r2SCAN+rVV10 predicts that Ta2NbSi (#40) (biaxially strained by -0.5% in the (010) plane) has a volume of 16 Å³ per atom.